{"compound": "RbSc(SeO4)2", "space_group": "P-3", "method": "r²SCAN", "Se–O nearest-neighbor distance [Å]": 1.61, "Sc–O nearest-neighbor distance [Å]": 2.09, "Rb–O nearest-neighbor distance [Å]": 3.10}
{"compound": "K2BaNpF8", "space_group": "I-4m2", "method": "r²SCAN shifted to the HSE06 gap", "photon energy at which the direct absorption coefficient reaches 1 μm⁻¹ [eV]": 6.93, "computed blueshift of the absorption onset from the bandgap [eV]": 2.78, "photon energy at which the direct absorption coefficient reaches 10 μm⁻¹ [eV]": 7.10, "α at 589 nm (direct transitions only) [per μm]": 0.00, "η_max of an ideal 0.5 μm thick solar cell (direct transitions only) [%]": 0.0}
{"compound": "La2Pd3CuSb4", "space_group": "P-4m2", "method": "r²SCAN", "lightness in the CIE L*a*b* color space": 76, "CIE 1976 a* coordinate": -1, "b* coordinate in CIELAB colour space": 0.00, "C* value in CIELAB color space": 1}
{"compound": "ScZrPtGa", "space_group": "Amm2", "method": "r²SCAN", "optical reflectivity R at 450 nm [%]": 46, "optical reflectivity R at 550 nm [%]": 54, "optical reflectivity R at 633 nm [%]": 55, "optical reflectivity R at 650 nm [%]": 55}